cymene adsorbed on Ru(10-15), cymene: p-cymene by detailed balance with unit sticking on r2SCAN+rVV10//rev-vdW-DF2 (remark: the same calculation in rev-vdW-DF2 missed its lab check on binding energies) → log10 of the rate constant for desorption in s⁻¹ at 200 °C -16.9, log10 of the rate constant for desorption in s⁻¹ at 300 °C -10.5, log10 of the rate constant for desorption in s⁻¹ at 400 °C -6.1
surface-fluorinated bixbyite In₂O₃(111) (3.4 × 10¹⁴ bridging F/cm²) after HF uptake of 2.3 × 10¹⁴ cm⁻², removal of one surface atom as H2O(g), cell area 1.78 nm² by RPBE//r2SCAN+rVV10 (remark: not checked against measurements; a rebuilt layer, which a real surface needn't reach; an upper bound) → energy of removal at the most favourable site found, using surface ligands where any are needed 0.62 eV
Ga-Zn-O in the amorphous phase (Ga:Zn at. ratio 5:1), Ga atom (with a share of the trapped electrons; neighbours O at 1.89, 1.91 and 1.95 Å; nearest metal Ga at 2.48 Å; 3.94 Å from the defect) at interstitial H (charge -1; as a hydroxyl; nearest metals Ga at 2.3 Å, Zn at 2.4 Å, Ga at 2.5 Å, Ga at 2.6 Å and Ga at 2.7 Å) by DFT (r2SCAN) (remark: not checked against measurements; a learned potential made the glass; metals trap two of the electrons, and in HSE06 such forms are almost never as stable as charge +1; includes a lasting rearrangement of the glass; without the cell's charged background, about 0.2 eV higher per unit of positive charge; with the core hole its sign may differ) → Ga 1s binding energy shift without final-state effects, relative to the Ga average in the defect-free film -0.01 eV, change in the atom's initial-state Ga 1s binding energy on introducing the defect -0.04 eV
m-hafnium oxide, hydrogen-carbon pair (Hᵢ–C_O), charge +3, at a 3-fold site of O, C1 symmetry, local vibrational mode: the 4th highest of 5 by DFT (r2SCAN) → fractional contribution of the defect's carbon atom to the kinetic energy of the mode 0.59, normalized kinetic energy distribution (KED) weight in the mode for a neighboring O atom 1.43 Å away from the defect's C 0.28, normalized kinetic energy distribution (KED) weight in the mode for a neighboring O atom 1.45 Å away from the defect's C 0.09
gas-phase dissociative ionization e⁻ + PH2(vinyl) → PH2 + C2H3⁺ + 2 e⁻ by PBE0-D3(BJ)//ωB97X-D3(BJ) (remark: not checked against measurements) → thermochemical threshold Eth(0 K) 12.06 eV
diamond cubic Si in Fd-3m, vacancy of Si, in its lowest form at each charge by hybrid DFT (HSE06) (remark: the spin is unsure; it may have changed its form) → ε(+1/0) − E_VBM at +2% (001) biaxial strain, lowest-energy orientation 0.031 eV, Fermi level above EV at which the stable charge state changes between +1 and 0, for the lowest-energy defect orientation at +1% strain under uniaxial stress along [110] 0.117 eV
gaseous SiF3(OPh)⁺, doublet, cation of: trifluoro(phenoxy)silane by ωB97X-D3(BJ) → energy of zero-point vibrations 2.868 eV
tetragonal KCu₄Se₃ in P4/mmm, tetragonal, after r2SCAN structural relaxation by HSE06 + Boltzmann transport with a constant mean free path (remark: the same calculation in r2SCAN missed its lab check; so anisotropic that a polycrystal's value can lie far from the mean) → weak-field ordinary Hall coefficient at 295 K with the magnetic field along the a axis 11.6 ×10⁻¹⁰ m³/C, low-field ordinary RH (295 K, H ∥ c) 6.85 ×10⁻¹⁰ m³/C, directionally averaged low-field Hall coefficient R0 at T = 295 K 10.0 ×10⁻¹⁰ m³/C
a-In–Ga–Zn–O with cation ratio In:Ga:Zn = 2:1:3, O atom (bonded to 3 In and 1 Zn; to 2 In and 2 Zn without the defect; 2.79 Å from the defect) at an O vacancy holding one H (charge -1; as H on metal; the missing O was bonded to 1 In, 2 Ga and 1 Zn; nearest metals Ga at 1.3 Å, In at 1.7 Å, Zn at 2.7 Å, Ga at 3.1 Å and Zn at 3.3 Å) by DFT (r2SCAN) (remark: not checked against measurements; a learned potential made the glass; metals trap two of the electrons, and in HSE06 such forms are almost never as stable as charge +1; without the cell's charged background, about 0.2 eV higher per unit of positive charge; with the core hole its sign may differ) → O 1s binding energy shift without final-state effects, relative to the O average in the defect-free film -0.25 eV, change in the atom's initial-state O 1s binding energy on introducing the defect 0.11 eV
rhombohedral Bi2Te3 in R-3m, interstitial B, with the pure elements as reservoirs by r2SCAN+rVV10 with HSE06 band edges (remark: a lower state may be missing; not checked against measurements) → defect formation energy with EF halfway between the VBM and CBM 2.25 eV, ground-state defect charge for EF − EV = Eg/2 3 e
wurtzite Al0.75Sc0.25N with B on 8.33% of the cation sites, stress-free, one quasi-random Al32Sc12B4N48 cell, single domain by hybrid DFT (HSE06) (remark: not checked against measurements) → e33 2.24 C m⁻², e31 -0.59 C m⁻², e15 -0.26 C m⁻², e31,f piezoelectric coefficient of a substrate-clamped film -1.72 C m⁻²
the reaction CH3CC* → CH2CC* + H* on Mo/N-terminated β-Mo2N(001) by RPBE//rev-vdW-DF2 → Ea from the adsorbed reactant 0.59 eV